CdBaF4 in C2/c
functional: r2SCAN+rVV10
volume: 17.2 Å³/atom

Zn2La4O in I4/mmm
functional: r2SCAN+rVV10
volume: 26.6 Å³/atom

Be2Co3B in Cmcm
functional: r2SCAN
volume: 8.5 Å³/atom

SnPtSc2 in P21/m
functional: r2SCAN
volume: 20.8 Å³/atom

HgCuCa14O16 in Pmmm
functional: r2SCAN+U
volume: 13.6 Å³/atom

Zn2Cr5P6O24 in P-1
functional: r2SCAN+U
volume: 10.9 Å³/atom

Ti2Fe4O9 in Cc
functional: r2SCAN+U
volume: 10.4 Å³/atom

Al3Co2 in I4/mmm
functional: r2SCAN
volume: 12.2 Å³/atom